Calculated properties

According to PBEsol on HSE06 geometries, a vanadium-for-silicon substitution paired with a fluorine-for-carbon substitution in 4H-SiC [P6_3mc] (in 4H, q=+3, spin 1/2, on quasi-cubic (k) sites of both C and Si, approx. C1 point symmetry) has a total spin population on the C atoms of 0.07 electrons, a total spin population on the F atoms of 0.01 electrons, a total spin population on the Si atoms of 0.09 electrons and a total spin population on the V atoms of 0.82 electrons.